Calculated properties

Compound	System	Theory	Remark	Result
conversion of surface-bound CH3OH to surface-bound CH3O and one H adatom on Ir(211) with acac preadsorbed at an areal density of 1.6 nm⁻²	1.82 nm² cell, acac: acetylacetonate	harmonic transition-state theory on rev-vdW-DF2	this method missed its lab check on clean surfaces' barriers; the layer has a lower arrangement that the search missed; the barrier may be too high, as the path starts above the reactants' lowest state; the search may have missed a lower arrangement of the layer; any barrier to entering the layer is left out	log10(sr) at 300 °C, with sr the reactive sticking coefficient without blocking by the layer -0.9
the reaction Cu(dmap)2* → Cu(dmap)* + dmap* on Al-terminated θ-CuAl2(001) precovered with 21.9 Cu per nm²	1.83 nm² cell, dmap: 1-dimethylamino-2-propoxide	harmonic transition-state theory on r2SCAN+rVV10//rev-vdW-DF2	the same calculation in rev-vdW-DF2 missed its lab check on clean surfaces' barriers; the layer has a lower arrangement that the search missed; the saddle has no imaginary mode on a rigid slab; the layer rearranges into a lower form than its reference; the layer is metastable; may be too fast, as any rise to the separated fragments isn't counted	common logarithm of the reaction probability per molecule striking the surface from the gas at 300 °C 0.0
elementary step W(CH3)6* → W(CH3)5* + CH3* on the Si-terminated tetragonal WSi2(112) slab bearing 6.4 Cl per nm²	in-plane cell area 1.24 nm²	harmonic transition-state theory on rev-vdW-DF2	this method missed its lab check on clean surfaces' barriers; the layer has a lower arrangement that the search missed; the surface itself rearranges; the layer rearranges into a higher form than its reference, and a lower one may exist; may include a further rebuilding of the surface; any barrier to entering the layer is left out; no saddle, as the path falls straight to the products; may be too fast, as any rise to the separated fragments isn't counted; further bonds break past the saddle	log10(sr) at 300 °C, with sr the reactive sticking coefficient without blocking by the layer -2.0
the reaction RhF6* → RhF5* + F* on Rh(111) precovered with 23.8 B per nm²	1.01 nm² cell	harmonic transition-state theory on RPBE//rev-vdW-DF2	the layer has a lower arrangement that the search missed; the surface itself rearranges; counts from the reactant's rearranged layer; may be too fast, as any rise to the separated fragments isn't counted	common logarithm of the reaction probability per molecule striking the surface from the gas at 300 °C 0.0
transfer of one hydrogen atom from CH3OH* to the surface, leaving CH2OH*, on Mo(321) initially covered with 2.4 Cp rings/nm²	in-plane cell area 1.67 nm²	harmonic transition-state theory on optB88-vdW//rev-vdW-DF2	the same calculation in rev-vdW-DF2 missed its lab check on clean surfaces' barriers; the layer has a lower arrangement that the search missed; any barrier to entering the layer is left out	log10(sr) at 300 °C, with sr the reactive sticking coefficient without blocking by the layer -5.2
reaction CH3OH* → CH2OH* + H* on Ru(10-15) precovered with 1.2 DMPD per nm²	1.69 nm² cell, dmpd: 2,4-dimethylpentadienyl	harmonic transition-state theory on r2SCAN+rVV10//rev-vdW-DF2	the same calculation in rev-vdW-DF2 missed its lab check on clean surfaces' barriers; any barrier to entering the layer is left out	log10(sr) at 300 °C, with sr the reactive sticking coefficient without blocking by the layer 0.0
surface reaction SiHCl3* → SiHCl2* + Cl* over CoSi(100) (Co/Si termination) at an iPr-amd coverage of 1.3 per nm²	1.56 nm² cell, iPr-amd: N,N'-diisopropylacetamidinate	harmonic transition-state theory on r2SCAN+rVV10//rev-vdW-DF2	the same calculation in rev-vdW-DF2 missed its lab check on clean surfaces' barriers; any barrier to entering the layer is left out; the saddle is mainly another motion than the bond's breaking; the slab's lower magnetic state isn't used	log10(sr) at 300 °C, with sr the reactive sticking coefficient without blocking by the layer -0.6
Si2H6* → 2 SiH3* on Si-terminated NiSi2(111) with 5.2 CH2CHCH2/nm² preadsorbed	in-plane cell area 1.15 nm²	harmonic transition-state theory on RPBE//rev-vdW-DF2	the layer has a lower arrangement that the search missed; the surface itself rearranges; counts from the reactant's rearranged layer; the search may have missed a lower arrangement of the layer; no saddle, and the path may rise further	log10(sr) at 300 °C, with sr the reactive sticking coefficient without blocking by the layer -28.6